Simulation summary

substitutional Ni on the S site in freestanding 1T-HfS2 monolayer was studied in rev-vdW-DF2 (remark: a lower bound, as the guest's own compounds aren't counted; not checked against measurements), where its E^f(q = 0) at the Hf-rich limit, Ni chemical potential set by bulk fcc Ni equals 1.28 eV and its E^f(q = 0) at the S-rich limit, Ni chemical potential set by bulk fcc Ni equals 3.64 eV. the F adatom on freestanding 1L-WSe2 (2H, biaxial strain ε = +4%) was studied in HSE06 hybrid DFT (remark: not checked against measurements), where its formation energy of the neutral defect relative to gas-phase F2 equals -0.47 eV. intralayer interstitial B in free-standing monolayer PtSe2 (1T phase) was studied in HSE06 hybrid DFT (remark: a hybrid suits the metal reservoir poorly; not checked against measurements), where its neutral defect formation energy (α-boron reference) equals 1.34 eV. substitutional point defect Nb_N in an unsupported h-BN monolayer was studied in rev-vdW-DF2 (remark: the same atoms are lower as another defect; depends on the cell's size; a lower bound, as the guest's own compounds aren't counted; not checked against measurements), where its formation energy of the neutral defect, B-rich, relative to body-centred cubic Nb equals 8.14 eV and its formation energy of the neutral defect, N-rich, relative to body-centred cubic Nb equals 10.69 eV. substitutional molybdenum on the tungsten sublattice of an unsupported 2H-WS2 monolayer at 2% tensile biaxial strain was studied in r²SCAN+rVV10 (remark: not checked against measurements), where its neutral formation energy from bcc Mo and bcc W equals -0.26 eV. Within r²SCAN+rVV10, the Ni-adatom defect on free-standing monolayer SnS in the puckered phase (remark: the same atoms are lower as another defect; not checked against measurements) is found to have an E_f(q = 0), μ_Ni = μ(fcc Ni) of 1.38 eV. Mn substitution at Mo paired with a neighbouring H adatom, free-standing 2D 2H-MoTe2 was studied in rev-vdW-DF2 (remark: the same atoms are lower as another defect; its spin or shape changed in this method; a lower bound, as the guest's own compounds aren't counted; not checked against measurements), where its neutral formation energy under Mo-rich conditions, with Mn from α-Mn and H from H2 gas equals 2.02 eV and its neutral formation energy under Te-rich conditions, with Mn from α-Mn and H from H2 gas equals 1.49 eV.